Measurements on Pt (Fm-3m) find a mean surface energy of 2.28 J/m² (at the melting point). According to PBEsol, Pt(111) surface (No. 225) (no reconstruction) (remark: not checked against measurements) has a surface energy per unit area of 1.84 J/m².

According to LDA on r2SCAN+rVV10 geometries, an isolated slab with 6 metal-atom layers built from bulk ferroelectric Pca21 Hf0.5Zr0.5O2 in the (100) orientation (polar along c, Hf and Zr ordered in alternate layers, after adsorption of 2 NH3 on each face of the 26 Å² cell) (remark: not checked against measurements) has a surface energy per unit area (mean of both faces, relative to the crystal and free NH3 at 0 K) of 0.23 J/m² and a total energy referenced to the bulk monoclinic (P21/c) crystal and isolated NH3 molecules at T = 0 K of 104.0 meV per cation.

At the r2SCAN on r2SCAN+rVV10 geometries level, an isolated slab with 6 metal-atom layers built from bulk ferroelectric Pca21 ZrO2 in the (010) orientation (polar c axis, -1.5% in-plane biaxial strain, unpassivated) (remark: not checked against measurements; it may have no barrier to the lower form; only metastable) shows a surface energy per unit area (mean of both faces, relative to the equally strained crystal) of 1.93 J/m², a formation energy from unstrained monoclinic (P21/c) bulk of 597.0 meV per cation and an absolute value of the vacuum-level discontinuity across the film of 0.00 eV.

At the r2SCAN+rVV10 on rescaled PBEsol geometries level, TiN(223) surface (No. 225) (Ti-terminated (111) terraces with unreconstructed steps, PBEsol-preferred edge termination at μ halfway between the pure-element limits, least-coordinated atom N with 3 neighbours, N-rich by 1.3 atoms per period relative to bulk plus terraces) (remark: not checked against measurements; a single point with large forces left, so relaxing it would change the energy; run without spin, though a magnetic state lies lower) shows a surface energy per unit area (chemical potentials midway between the pure elements' limits) of 3.80 J/m².